DFT results

H/Ge(100)-(2×1) at one H per dimer atom, Ge2H6 adsorbed, supercell area 1.28 nm², p_gas = 10 Pa by transition-state theory on ωB97M-V//r2SCAN+rVV10 (remark: not checked against measurements) -> lg θ_eq for molecular adsorption at 250 °C, with no reactions considered -7.6
bare (110) face of tungsten, reaction [S]* + Mo(CO)6 → [S]Mo(CO)5* + CO at a full inhibitor layer of benzenethiol (bound by PhSH → C6H5* + S* + ½ H2; 2.0 per nm²), supercell area 1.48 nm², p_gas = 10 Pa by transition-state theory on r2SCAN+rVV10 (remark: not checked against measurements; with estimated vibrations) -> Arrhenius activation energy of the gaseous product's desorption step, 250 °C 1.85 eV, log10 A (s⁻¹) for desorption of the gaseous product at 250 °C 18.0, lg(k_des/s⁻¹) for gaseous product desorption, T = 250 °C 0.2
B20 RuSi, O_Si defect, atoms exchanged with reservoirs of the pure elements by HSE (remark: an unsure finite-size correction; not checked against measurements) -> midgap formation energy 2.40 eV, lowest-formation-energy charge state at midgap 0.00 e, E_f(q = 0, E_F = E_VBM) 2.40 eV
InGaZnO₄ in a low-density amorphous state at 5.24 g/cm³, In atom (bonded to 5 O at 2.09 to 2.22 Å), non-defective cell, melt-quench realization 4 by HSE06 on r2SCAN geometries (remark: such values missed their lab check, which had only other elements; a learned potential made the glass) -> ¹¹⁵In nuclear quadrupole coupling constant (C_Q) 236 MHz
Zr4Al3 (P6/mmm), r2SCAN structure by r2SCAN + SOC -> ballistic-limit conductance per cross-sectional area, current crossing the (0001) plane 0.493 ×10¹⁵ S/m², ballistic-limit conductance per cross-sectional area, current crossing the (101̄0) plane 0.338 ×10¹⁵ S/m², ballistic-limit conductance per cross-sectional area, current crossing the (112̄0) plane 0.335 ×10¹⁵ S/m², ballistic-limit conductance per cross-sectional area, current crossing the (101̄1) plane 0.475 ×10¹⁵ S/m²
one In atom on suspended single-layer 1H-WSe₂ containing one W vacancy by rev-vdW-DF2 on r2SCAN+rVV10 geometries (remark: the same calculation in r2SCAN+rVV10 missed its lab check) -> binding energy at the most stable site, relative to the free atom (positive = bound) 3.49 eV, transition-state energy for penetration relative to the free atom -2.14 eV, most favorable site energy, adatom on the perfect sheet as reference -2.78 eV, ΔE_TS for passing through the sheet (ref. adatom on pristine sheet) -1.43 eV
rock-salt ZrN, Al_Zr defect by GGA-PBEsol (remark: not checked against measurements) -> ΔE_f at a hydrostatic volume change ΔV/V_0 = -1.5% -138 meV, ΔE_f at a hydrostatic volume change ΔV/V_0 = +1.5% 129 meV, change in defect formation energy at -2% biaxial strain in the (001) plane -355 meV, change in defect formation energy at +2% biaxial strain in the (001) plane 224 meV, strain-induced shift in formation energy, uniaxial stress along [100], ε = -1% -69 meV, strain-induced shift in formation energy, uniaxial stress along [100], ε = +1% 52 meV
adsorbed CCO on Ru(0001) with preadsorbed O at 13.8 atoms/nm², A = 1.02 nm² by optB88-vdW//rev-vdW-DF2 (remark: the same calculation in rev-vdW-DF2 missed its lab check on clean surfaces) -> energy of formation from CH₄(g), H₂O(g) and H₂(g) 4.14 eV, change in adsorption energy relative to the clean surface (positive = weaker binding) 1.72 eV
Ru adatom on free-standing bicrystalline graphene with a pentagon-heptagon tilt boundary, θ = 21.8° by HSE06+rVV10 on r2SCAN+rVV10 geometries (remark: not checked against measurements) -> cross-layer diffusion barrier starting at the landing site 5.61 eV
HI* on Cu(111) by detailed balance with unit sticking on rev-vdW-DF2 (remark: this method missed its lab check on binding energies) -> log10 k_des(200 °C) in s⁻¹ 10.9, log10 k_des(300 °C) in s⁻¹ 11.3, log10 k_des(400 °C) in s⁻¹ 11.6
gaseous H2O2, name: hydrogen peroxide by ωB97M-V//ωB97X-D3(BJ) (remark: not checked against measurements) -> adiabatic EA (anion rearranges during geometry optimization) 1.14 eV, vertical detachment energy (VDE) of the structurally rearranged anion 3.05 eV
single gas-phase pair of neutral Ti and Kr atoms, unrestricted formalism, lowest electronic state obtained by scalar-relativistic r2SCAN -> net unpaired electron count at an internuclear distance of 1.5 Å 2, net unpaired electron count at an internuclear distance of 1.6 Å 2, net unpaired electron count at an internuclear distance of 1.8 Å 2, net unpaired electron count at an internuclear distance of 2 Å 4, net unpaired electron count at an internuclear distance of 2.2 Å 4, net unpaired electron count at an internuclear distance of 2.4 Å 4
elementary step SiF₂I₂* → SiFI₂* + F* on the Si-terminated (011) surface of IrSi (axes b < a < c) by harmonic transition-state theory on RPBE//rev-vdW-DF2 (remark: only an estimate, as no saddle converged; the reactant is unbound in this method, so this means little) -> log₁₀ of the forward rate constant k_f (s⁻¹) at 200 °C 7.0, log₁₀ of the forward rate constant k_f (s⁻¹) at 300 °C 8.1, log₁₀ of the forward rate constant k_f (s⁻¹) at 400 °C 8.8
Cu(hfac)(vtms) adsorbed on Al-terminated θ-CuAl2(001), hfac: hexafluoroacetylacetonate, vtms: vinyltrimethylsilane, SiC5H12 by detailed balance with unit sticking on RPBE//rev-vdW-DF2 (remark: the same calculation in rev-vdW-DF2 missed its lab check on binding energies) -> log10 k_des(200 °C) in s⁻¹ 6.6, log10 k_des(300 °C) in s⁻¹ 8.8, log10 k_des(400 °C) in s⁻¹ 10.3
alpha-quartz SiO₂ (P3₂21, trigonal), Tc_Si defect, charge +2, spin 1/2, about C2 symmetry, nucleus: O with 1 Si at 1.73 Å and 1 Tc at 1.75 Å, 1.75 Å from the atom with the most spin, mean of 2 alike by HSE -> a_iso(¹⁷O) -5.60 MHz, anisotropic ¹⁷O hyperfine coupling constant b (A∥ = a + 2b) -14.6 MHz, ¹⁷O quadrupole coupling constant -4.19 MHz, η_Q 0.49, Voronoi spin population of the atom 0.061 electrons, net s-electron spin within the atom's projector augmented-wave sphere 0.001 electrons
an isolated pair of neutral Cs and Pt atoms, lowest electronic state found, positive if the Pt end is positive by scalar-relativistic r2SCAN -> dipole moment with the atoms 1.5 Å apart -3.69 D, dipole moment with the atoms 1.6 Å apart -3.95 D, dipole moment with the atoms 1.8 Å apart -4.61 D, dipole moment with the atoms 2 Å apart -5.31 D, dipole moment with the atoms 2.2 Å apart -6.01 D, dipole moment with the atoms 2.4 Å apart -6.69 D